First-principles data

Formula & Symmetry & Case & Functional & Remark & Result \\
\hline
1T-VS2 & P-3m1 & on the lattice of VSe2 & PBE+D3(BJ) & doubtful & magnetization M 0.25 Bohr magnetons per atom \\
Li2GaBO4 & C2/m & - & GGA-PBEsol & - & V/N 10.1 Å³ per atom \\